trigonal TiZrNbN3 [P3m1]
functional: DFT-PBE
remark: doubtful: it includes the strain energy of another functional's geometry
heat of formation: -1.66 eV/atom

orthorhombic InScYN3 [Imm2]
functional: DFT-PBE
heat of formation: -1.11 eV/atom

rhombohedral Li2GeWSe6 [R3]
functional: DFT-PBE
remark: doubtful: it includes the strain energy of another functional's geometry
heat of formation: -0.43 eV/atom

2H-silicon carbide [P6_3mc], initial structure: wurtzite
functional: rev-vdW-DF2
heat of formation: -0.25 eV/atom
experiment: SiC (cubic, beta, F-43m): formation enthalpy -65.3 kJ/mol (298.15 K)

hexagonal ZnNiLa [P-62m]
functional: DFT-PBEsol
heat of formation: -0.37 eV/atom

monoclinic ordered Hf0.5Zr0.5Cl4 [P2]
functional: PET-MAD-S 1.6+D3(BJ) (machine-learned potential)
heat of formation: -2.16 eV/atom

Fe2AgCo [Cmmm]
functional: DFT-PBE
remark: doubtful: it includes the strain energy of another functional's geometry
heat of formation: 0.25 eV/atom

cubic TlCsF3 [Pm-3m]
functional: SevenNet-0 (machine-learned potential)
heat of formation: -2.19 eV/atom